Calculated properties

Task: estimate the DFT-r2SCAN result for Y2Co2In [C2/c].
Answer: density of states N(E) averaged over approximately E_F ± 0.4 eV 0.863 states/eV per atom, spin polarisation in the vicinity of the Fermi level -30.69 %, polycrystalline shear modulus in the Voigt-Reuss-Hill approximation 30.00 GPa, E_VRH 76.61 GPa, largest atomic spin magnetic moment 1.359 μ_B and Voigt-Reuss-Hill Poisson ratio ν_VRH 0.277

Q: What does rVV10 give for Sn3PtS8 [P-3m1]?
A: The formation enthalpy is -0.5 eV per atom.